Calculated properties

[DFT (PBEsol)] Ni3Pd3Cd2 (space group P-3m1), superlattice with 2/2 periodicity: formation enthalpy = -0.05 eV/atom
[rSCAN] PdCuTe2Se2 (space group P2/m), superlattice with 1/1 periodicity (remark: doubtful: it includes the strain energy of another functional's geometry): formation enthalpy = -0.14 eV/atom
[PET-OMat-S (machine-learned potential)] NbMnNi2 (space group I4/mmm): formation enthalpy = -0.15 eV/atom
[DFT (PBEsol)] InGaBiAs (space group P-4m2), superlattice with 2/2 periodicity: formation enthalpy = -0.04 eV/atom
[r2SCAN+D3(BJ)] VTe2 (space group P-3m1): formation enthalpy = -0.42 eV/atom
[DFT (r2SCAN)] ReAuGa2 (space group Pmma) (remark: doubtful: it relaxed to a cell whose proportions differ from the given one's by over 8%): formation enthalpy = 0.07 eV/atom
[DFT (LDA)] TaFe4Zn (space group F-43m): formation enthalpy = -0.20 eV/atom
[SevenNet-0 (machine-learned potential)] WPt (space group Pmma): formation enthalpy = -0.35 eV/atom
[SOGGA] HfSnTe4 (space group P3m1), superlattice with 1/1 periodicity: formation enthalpy = -0.43 eV/atom
[DFT (r2SCAN)] Ti3SnN (space group Cmcm): formation enthalpy = -1.09 eV/atom
[DFT (r2SCAN)] RhAl2Cu2 (space group P4/m), superlattice with 1/1 periodicity: formation enthalpy = -0.46 eV/atom
[r2SCAN+D3(BJ)] chalcopyrite ZnSnSb2 (remark: doubtful: it includes the strain energy of another functional's geometry): formation enthalpy = -0.08 eV/atom